DFT results

We ran WC on a sheet of ZrSnSe4 (C2/m) (1 layer) and found that its work function Φ is 5.9 eV.

When the (0 1 0) surface plane of orthorhombic Sc7Co2Se2 (No. 44) (6.9 Å thick layer) is calculated with optPBE-vdW, the work function Φ is 4.0 eV.

We ran PBEsol on the (0 1 0) surface plane of monoclinic LaY5Bi6 (No. 12) (13.4 Å thick layer) and found that its theoretical E_gap is 0.0 eV.

When KBiSSe (Cm) is calculated with PBEsol, the avg. distance from Bi to its 6 NNs is 2.891 Å.

When monoclinic HfTi2SiO8 (No. 3) is calculated with HSE06, the theoretical largest energy gap near the Fermi level is 4.187 eV and the theoretical ε(lowest unoccupied) − ε(highest occupied) is 4.187 eV.

When a (0001) surface slab of ScZr3In3 (thickness: approx. 12 Å, indexing: ordered cell, substitution: Cd for outermost In) is calculated with r2SCAN, the work function Φ is 4.0 eV.

When As on the Bi site (As(Bi)) (site 2 of 2) in rhombohedral MgFeBi2O6 (No. 146) (1 in every 8 substituted) is calculated with r2SCAN, the mean dopant-site bond length (CN = 6) is 1.901 Å and the ΔV/V (per-atom volumes) is -1.297 %.

When a neutral Cd self-interstitial (Cd(i)) in monoclinic ordered Cd0.125Zn0.875S0.75Te0.25 (No. 8) (32-atom supercell) is calculated with PBEsol, the theoretical largest energy gap near the Fermi level is 0.516 eV and the theoretical ε(lowest unoccupied) − ε(highest occupied) is 0.516 eV.